Compound & System & Method & off-center displacement of Se [Å] \\
\hline
periclase (MgO) & Se(O) defect, uncharged & DFT-r2SCAN & 0.00 \\